Computed values

Q: What does r²SCAN+rVV10 with HSE06 band edges give for tetragonal BaO<sub>2</sub>(001) grown on GaSe(0001) [P-6m2]?
A: The valence offset (film less substrate) is -0.415 eV and the conduction offset (film less substrate) is 1.66 eV.

Task: estimate the r²SCAN+rVV10 with HSE06 band edges result for R-3 YI3(0001) on P63/mmc MoTe2(0001).
Answer: valence offset (film less substrate) -1.56 eV and conduction offset (film less substrate) 0.611 eV

Q: What does r²SCAN+rVV10 give for F-43m CdTe(110) on I41/a CaZnF4(101)?
A: The work of separation is 0.361 J/m², the shortest distance across is 2.26 Å and the interface dipole is 0.193 eV.

Task: estimate the r²SCAN+rVV10 result for hexagonal WN(10-12) on a tetragonal ZnIn<sub>2</sub>Se<sub>4</sub>(100) substrate, fit 2.
Answer: shortest distance across 2.50 Å and interface dipole -1.27 eV